formula & space group & system & theory & V/N [Å^3/atom] \\
\hline
GdLiS2 & R-3m & - & PBEsol & 20.0 \\
C4H9NO4Se & Pc & at 4 GPa & HSE06+D3 & 8.4 \\